First-principles data

Q: What does DFT-r2SCAN give for ScTi3N5 (Cm)?
A: The calculated min. direct gap is 1.85 eV.

Q: What does DFT-r2SCAN give for BaTiAs2 (R-3m)?
A: The ρ is 5.59 g/cm^3, the ΔE vs. competing phases is 127 meV/atom, the energy of cohesion is 4.19 eV/atom and the N(E_F) is 0.21 per eV per atom.